DFT results

CH4 adsorbed on Co/Si-terminated CoSi2(110) by rev-vdW-DF2 -> carbon–hydrogen bond length in the adsorbate 1.10 Å
SiF₃CH₃(ads) on W(110) by rev-vdW-DF2 -> carbon–hydrogen bond length in the adsorbate 1.10 Å, carbon–silicon bond length in the adsorbate 1.83 Å, longest Si-F bond length in the adsorbate 1.60 Å